transition-state theory on HSE06-D3(BJ)//r²SCAN+rVV10 run on amorphous SiO2 with 4.1 OH/nm², MoCl5 adsorbed on a full inhibitor layer of bis(dimethylamino)dimethylsilane (bound by SiMe2(NMe2)2 + H* → SiC4H12N* + C2H7N; 2.1 per nm²), 1.45 nm² cell (remark: not checked against measurements; one patch of a glass that a learned potential made; the slab has a lower form; with estimated vibrations) finished: Arrhenius E_a for molecular desorption at 400 °C = 0.91 eV, log10[k_des,mol (s⁻¹)] at 250 °C = 9.5, log10[k_des,mol (s⁻¹)] at 400 °C = 11.5, log10[k_des,mol (s⁻¹)] at 550 °C = 12.7
transition-state theory on ωB97M-V//r²SCAN+rVV10 run on amorphous Si3N4 with 4.3 NH2 and 4.3 NH per nm², tetrakis(dimethylamido)titanium adsorbed on a full inhibitor layer of acetic acid (bound by AcOH + NH2* → C2H3O2* + NH3; 4.3 per nm²), 1.16 nm² cell (remark: not checked against measurements; one patch of a glass that a learned potential made; the slab has a lower form; with estimated vibrations) finished: Arrhenius E_a for molecular desorption at 250 °C = 0.88 eV, log10[k_des,mol (s⁻¹)] at 150 °C = 8.4, log10[k_des,mol (s⁻¹)] at 250 °C = 10.4, log10[k_des,mol (s⁻¹)] at 350 °C = 11.7
transition-state theory on optB88-vdW//r²SCAN+rVV10 run on bare Ru(0001), (2,4-dimethylpentadienyl)(ethylcyclopentadienyl)ruthenium adsorbed on a full inhibitor layer of butanal (bound by butanal → C4H7O* + ½ H2; 3.8 per nm²), less one molecule per cell,, 1.57 nm² cell (remark: not checked against measurements; with estimated vibrations) finished: Arrhenius E_a for molecular desorption at 250 °C = 0.86 eV, log10[k_des,mol (s⁻¹)] at 150 °C = 8.6, log10[k_des,mol (s⁻¹)] at 250 °C = 10.6, log10[k_des,mol (s⁻¹)] at 350 °C = 11.9
transition-state theory on optB88-vdW//r²SCAN+rVV10 run on clean (110) facet of W, methoxo(methyl)bis(methylcyclopentadienyl)hafnium adsorbed on a full inhibitor layer of aniline (bound by aniline → C6H6N* + ½ H2; 2.0 per nm²), less one molecule per cell,, 1.48 nm² cell (remark: not checked against measurements; with estimated vibrations) finished: Arrhenius E_a for molecular desorption at 250 °C = 1.70 eV, log10[k_des,mol (s⁻¹)] at 150 °C = 1.9, log10[k_des,mol (s⁻¹)] at 250 °C = 5.7, log10[k_des,mol (s⁻¹)] at 350 °C = 8.4
transition-state theory on optB88-vdW//r²SCAN+rVV10 run on amorphous Al2O3 with 7.2 OH/nm², hexafluoroacetylacetone (enol) adsorbed, 1.11 nm² cell (remark: not checked against measurements; one patch of a glass that a learned potential made; the slab has a lower form) finished: Arrhenius E_a for molecular desorption at 250 °C = 1.35 eV, log10[k_des,mol (s⁻¹)] at 150 °C = 2.9, log10[k_des,mol (s⁻¹)] at 250 °C = 6.0, log10[k_des,mol (s⁻¹)] at 350 °C = 8.1, log10[k_des,mol (s⁻¹)] at 450 °C = 9.6
transition-state theory on HSE06-D3(BJ)//r²SCAN+rVV10 run on amorphous Ta2O5 with 4.7 OH/nm², tricarbonyl(1,3-cyclohexadiene)ruthenium adsorbed, 1.27 nm² cell (remark: not checked against measurements; one patch of a glass that a learned potential made; the slab has a lower form) finished: Arrhenius E_a for molecular desorption at 250 °C = 1.18 eV, log10[k_des,mol (s⁻¹)] at 150 °C = 4.2, log10[k_des,mol (s⁻¹)] at 250 °C = 6.9, log10[k_des,mol (s⁻¹)] at 350 °C = 8.7, log10[k_des,mol (s⁻¹)] at 450 °C = 10.0